Simulation summary

Q: What does PBEsol give for Mo (bcc) sigma-5 (310)[001] symmetric tilt boundary containing Pt (one solute per 0.78 nm² of boundary area) (remark: the same calculation in r2SCAN missed its lab check)?
A: The segregation energy at the preferred site with respect to the substitutional position in bulk Mo (negative = exothermic) is -0.90 eV.

Task: estimate the r2SCAN result for tantalum at the coincidence-lattice interface between the (110) face of Mo and the (001) face of TiN (solute on the most open Mo site, one per 0.84 nm², 12:10 cell match, 26.2° rotation, TiN strain -1.9% and -4.1%) (remark: not checked against measurements; an idealized interface, with no sites tried inside the TiN).
Answer: segregation energy ΔE_seg from a bulk Mo substitutional site (negative if bound) 0.04 eV